crystal, symmetry, case, functional, result, observed
ZnSn3O4, "P4mm, tetragonal", -, DFT (LDA), mean electron effective mass 0.52 m_e, -
Fe3Al, Fm-3m, -, RPBE, density of states within about 0.2 eV of the Fermi level 1.006 states/eV per atom; mean Fermi velocity 2.555 10⁵ m/s; spin polarisation near the Fermi level -49.22 %; largest spin moment on one atom 2.430 μB, "ordered moment 1.46 μB (D03, for Fe, 298 K, A site, neutron diffraction)"
MnCo3, "R-3m, rhombohedral", -, PET-OMat-S (machine-learned potential), volume 11.4 Å³/atom, -
Sr2ZrRuO6, "I4/m, tetragonal", -1.6% (100) biaxial strain, MACE-MPA-0 (machine-learned potential), "energy relative to the unstrained cell 5.702 meV/atom; mean in-plane stress, positive in tension -4.303 GPa", -
alpha-tungsten monoboride, "I4_1/amd, tetragonal", -1% (001) biaxial strain, DFT (LDA), lattice constant a 3.070 Å; lattice constant c 16.92 Å; density 16.21 g/cm³; mean distance to the nearest neighbour 2.067 Å; shortest distance from B to its first shell of neighbours 1.855 Å; longest distance from B to its first shell of neighbours 1.855 Å, "unstrained WB (α, MoB type, I41/amd): density 15.3 g/cm³; unstrained WB (α-MoB type, tetragonal, I41/amd): a = 3.115, c = 16.92 Å"
In3AlB2N6, "Cm, monoclinic", -, DFT (r2SCAN), density of states within about 0.4 eV of the Fermi level 0.051 states/eV per atom, -
CsRbClI, "R3m, rhombohedral", at the lattice parameters of CsKClI, DFT-PBE, lowest optical phonon at the zone centre (negative if imaginary) 52.67 cm⁻¹; mean electronic relative permittivity 2.655; long-wavelength refractive index (mean over directions) 1.630; birefringence (extraordinary less ordinary index) -0.002, -
SrLa2FeO6, "R-3, rhombohedral", -, DFT-PBEsol, formation energy -2.69 eV/atom, -
TaNb7N8, Pmm2, -, DFT-PBEsol, volume 10.4 Å³/atom, -
Sr2ZrHfO6, "P4/mmm, tetragonal", under 4 GPa, DFT (r2SCAN), mean electron effective mass 0.50 m_e, -
ScGaO3, "Cm, monoclinic", -, DFT-PBE, mean electron effective mass 0.40 m_e, -
Li2VTe2, "P-4m2, tetragonal", -, WC, net magnetic moment 0.60 μB/atom, -
FeRhNi2, F-43m, -, DFT-PBEsol, net magnetic moment 1.22 μB/atom, -
HfZr3Ti2N6, "P-3m1, trigonal", uniaxially strained by +1% along [11-20], SevenNet-l3i5 (machine-learned potential), "energy relative to the unstrained cell 1.015 meV/atom; uniaxial stress, positive in tension 2.861 GPa", -
AuZn3, "Pm-3m, cubic", -, DFT-PBEsol, density of states within about 0.2 eV of the Fermi level 0.242 states/eV per atom; mean Fermi velocity 13.37 10⁵ m/s; shear modulus (Hill average) 24.74 GPa; Young's modulus (Hill average) 69.36 GPa; elastic constant C11 149.4 GPa; elastic constant C12 102.0 GPa, -
ScBN2, "P3m1, trigonal", -, DFT-PBE, volume 10.3 Å³/atom, -